CuCoTa₁₀ (space group #12) by DFT (r2SCAN) → average distance from Cu to its 8 nearest neighbors 2.790 Å, average distance from Co to its 8 nearest neighbors 2.751 Å
Sr6Mg3Zn2Cu (space group Cmmm) by DFT (r2SCAN) → average distance from Cu to its 8 nearest neighbors 3.313 Å